formula  system  functional  remark  shortest bond length Si-Si [Å]  longest bond length Si-Si [Å]  bond length Si-O (to the adsorbate) [Å]
Si(110), with one H on each top Si atom  surface Si atom (bonded to 3 Si, and to O of the adsorbate; level with the adsorbate-free surface's top heavy atom) beside reacted HCOOH (turned into CH3O2 (with H from the slab, on Si)), coverage 0.80 per nm²  r2SCAN+rVV10  other products may be lower  2.34  2.35  1.67